Task: estimate the r²SCAN+rVV10 result for the reaction O-[C3H9Si]* + Hf(NMe2)4 → O-Hf(NMe2)3* + [C3H9Si]NMe2 (Hf(NMe2)4 = tetrakis(dimethylamido)hafnium) at a full inhibitor layer of (dimethylamino)trimethylsilane (bound by SiMe3(NMe2) + H* → SiC3H9* + C2H7N; 2.5 per nm²) on a-HfO₂ (6.7 OH/nm²) (supercell area of 1.19 nm²) (remark: an unconfirmed saddle; one patch of a glass that a learned potential made; other bonds change too).
Answer: reacting Si-N distance at the transition state 2.31 Å, reacting Hf-O distance at the transition state 2.24 Å, reacting Si-O distance at the transition state 1.79 Å and reacting Hf-N distance at the transition state 2.15 Å

Q: What does r²SCAN+rVV10 give for the reaction O-[C3H9Si]* + Hf(NMe2)4 → O-Hf(NMe2)3* + [C3H9Si]NMe2 (Hf(NMe2)4 = tetrakis(dimethylamido)hafnium) at a full inhibitor layer of (dimethylamino)trimethylsilane (bound by SiMe3(NMe2) + H* → SiC3H9* + C2H7N; 0.7 per nm²) on methylated amorphous SiO2 (a model of SiOCH), with 2.8 Si-CH3 and 1.4 OH per nm² (1.45 nm² cell) (remark: an unconfirmed saddle; one patch of a glass that a learned potential made; the slab may have a lower form)?
A: The reacting Si-N distance at the transition state is 2.39 Å, the reacting Hf-O distance at the transition state is 2.71 Å, the reacting Si-O distance at the transition state is 1.75 Å and the reacting Hf-N distance at the transition state is 2.14 Å.